Computed values

HSE06 hybrid DFT predicts that a vacancy–lithium defect pair (V_N–Li_Al) in w-aluminum nitride (charge -2, spin 1/2, about Cs symmetry, nucleus: N with 4 Al at 1.88 to 1.92 Å, 1.92 Å from the atom with the most spin, mean of 2 alike) has a ¹⁴N isotropic hyperfine coupling constant of 16.1 MHz, a ¹⁴N dipolar HFCC A_dip (A∥ = A_iso + 2A_dip) of 1.26 MHz, a ¹⁴N quadrupole coupling constant e²qQ/h of 0.10 MHz, a nuclear quadrupole coupling asymmetry η of 0.38, a Voronoi spin population of the atom of 0.030 electrons and a s-projected spin magnetization within the atom's PAW sphere of 0.005 electrons. HSE06 hybrid DFT gives As on N's site next to Fe on Ga's site in wurtzite GaN in P63mc (charge +2, spin 5/2, about Cs symmetry, nucleus: N with 1 Fe at 1.91 Å and 3 Ga at 1.95 to 1.99 Å, 1.91 Å from the atom with the most spin, mean of 2 alike) (remark: a state with opposed spins is lower; not HSE06's ground state) a ¹⁴N isotropic hyperfine coupling constant of 3.38 MHz, a ¹⁴N dipolar HFCC A_dip (A∥ = A_iso + 2A_dip) of 0.55 MHz, a ¹⁴N quadrupole coupling constant e²qQ/h of 0.64 MHz, a nuclear quadrupole coupling asymmetry η of 0.35, a Voronoi spin population of the atom of 0.162 electrons and a s-projected spin magnetization within the atom's PAW sphere of 0.007 electrons. HSE06 hybrid DFT gives N on B's site next to a vacancy of B in h-BN in P63/mmc (at the measured lattice, charge -2, spin 1/2, about C1 symmetry, nucleus: N with 1 N at 1.29 Å and 1 B at 1.43 Å, 1.29 Å from the atom with the most spin) a ¹⁴N isotropic hyperfine coupling constant of 6.43 MHz, a ¹⁴N dipolar HFCC A_dip (A∥ = A_iso + 2A_dip) of 15.1 MHz, a ¹⁴N quadrupole coupling constant e²qQ/h of -5.48 MHz, a nuclear quadrupole coupling asymmetry η of 0.65, a Voronoi spin population of the atom of 0.280 electrons and a s-projected spin magnetization within the atom's PAW sphere of 0.005 electrons. PBEsol on HSE06 geometries predicts that a titanium–aluminum defect pair (Ti_Si–Al_Si) in beta-silicon nitride (charge 0, spin 1/2, about C1 symmetry, nucleus: N with 3 Si at 1.74 to 1.76 Å, 2.8 Å from the atom with the most spin) has a ¹⁴N isotropic hyperfine coupling constant of 4.59 MHz, a ¹⁴N dipolar HFCC A_dip (A∥ = A_iso + 2A_dip) of 5.45 MHz, a ¹⁴N quadrupole coupling constant e²qQ/h of -1.31 MHz and a Voronoi spin population of the atom of 0.105 electrons.